Computed values

| Compound | Space group | Theory | λ_dip (reflectance) [nm] | Reflectance at the local minimum of the reflection spectrum [%] |
|---|---|---|---|---|
| Ga3CuY | No. 119 | r²SCAN | 430 | 51 |
| Hf2Rh | Fd-3m | r²SCAN | 560 | 47 |
| Rh2NiZr3 | No. 65 | r²SCAN | 490 | 38 |
| Ca3Cu4Zn4 | I-43m | r²SCAN | 510 | 52 |